Within HSE06 hybrid DFT, wurtzite zinc oxide ((10-10)-plane biaxial strain: +2.4%) is found to have a lattice constant c of 5.349 Å, a density of 5.532 g/cm³, a mean distance to the nearest neighbour of 1.989 Å, a shortest distance from Zn to its first shell of neighbours of 1.989 Å, a longest distance from Zn to its first shell of neighbours of 2.006 Å and a strain normal to the (10-10) plane of -2.479 %. In the lab, unstrained ZnO (wurtzite, P63mc) shows a = 3.25, c = 5.213 Å (298 K). In the lab, unstrained ZnO (zincite, P63mc) shows a density of 5.61 g/cm³.
Within r2SCAN meta-GGA, Ni3RuLu2 (space group R-3m, no. 166) ((10-10)-plane biaxial strain: -1.2%) is found to have a lattice constant c of 12.53 Å, a density of 11.71 g/cm³, a mean distance to the nearest neighbour of 2.618 Å, a shortest distance from Ru to its first shell of neighbours of 2.530 Å, a longest distance from Ru to its first shell of neighbours of 2.535 Å and a strain normal to the (10-10) plane of 1.264 %.
PdRb2F5 (space group P4/mmm, no. 123) ((100)-plane biaxial strain: +2.4%) was studied in r2SCAN meta-GGA, where its lattice constant c equals 4.322 Å, its density equals 3.862 g/cm³, its mean distance to the nearest neighbour equals 2.252 Å, its shortest distance from Rb to its first shell of neighbours equals 2.991 Å, its longest distance from Rb to its first shell of neighbours equals 3.096 Å and its strain normal to the (100) plane equals -1.068 %.
Within r2SCAN meta-GGA, Zr2Ir3Cd2 (space group R-3m) (+2.4% uniaxial strain along [1-100]) is found to have a lattice constant c of 21.64 Å, a density of 12.28 g/cm³, a mean distance to the nearest neighbour of 2.725 Å, a shortest distance from Ir to its first shell of neighbours of 2.666 Å, a longest distance from Ir to its first shell of neighbours of 3.163 Å and a mean transverse strain of -0.823 %.
8H-zinc sulfide (space group P63mc, no. 186) ((10-10)-plane biaxial strain: -1.2%) was studied in HSE06 hybrid DFT, where its lattice constant c equals 24.77 Å, its density equals 4.111 g/cm³, its mean distance to the nearest neighbour equals 2.335 Å, its shortest distance from S to its first shell of neighbours equals 2.334 Å, its longest distance from S to its first shell of neighbours equals 2.346 Å and its strain normal to the (10-10) plane equals 0.983 %. Experimentally, unstrained ZnS (8H, P63mc) has a = 3.82, c = 24.96 Å. Experimentally, unstrained ZnS (wurtzite 2H, P63mc) has a density of 4.09 g/cm³ (X-ray density).
Within r2SCAN meta-GGA, MoRbSeO6 (space group P312, no. 149) (+3% uniaxial strain parallel to [11-20]) is found to have a lattice constant c of 6.213 Å, a density of 4.125 g/cm³, a mean distance to the nearest neighbour of 1.986 Å, a shortest distance from Se to its first shell of neighbours of 1.838 Å and a mean transverse strain of -1.067 %.
Within r2SCAN+D3(BJ), zirconium ditelluride (ZrTe2) (space group R-3m, no. 166) (-2.4% uniaxial strain parallel to [11-20]) is found to have a lattice constant c of 21.01 Å, a density of 6.091 g/cm³, a mean distance to the nearest neighbour of 2.892 Å, a shortest distance from Te to its first shell of neighbours of 2.892 Å, a longest distance from Te to its first shell of neighbours of 2.909 Å and a mean transverse strain of 0.457 %. Experimentally, unstrained ZrTe2 (P-3m1) has a density of 6.38 g/cm³.
Ba2V2Se2OF2 (space group I4/mmm) (-0.75% uniaxial strain along [100]) was studied in r2SCAN meta-GGA (remark: not the ground state; doubtful: two programs disagree under PBEsol), where its lattice constant c equals 19.07 Å, its longest distance from F to its first shell of neighbours equals 3.022 Å and its mean transverse strain equals 0.250 %.